Computed values

At the DFT (r2SCAN) level, inverse spinel magnesium orthostannate [Imma, #74] shows a V/N of 11.5 Å³ per atom.
At the DFT (r2SCAN) level, AlGa₂Zr₂C₄ [P6₃/mmc, #194] shows a V/N of 12.2 Å³ per atom.